GGA-PBEsol gives SnFe2 in P63/mmc a net moment of 1.4 μB/atom.
AM05 predicts that CoLaBa2O6 in Fm-3m (+2% biaxial strain in the (001) plane) has a net moment of 0.2 μB/atom.